* w-BN(10-10) slab, film thickness 11.1 Å: PET-OMat-S (machine-learned potential) surface energy γ 2.05 J m-2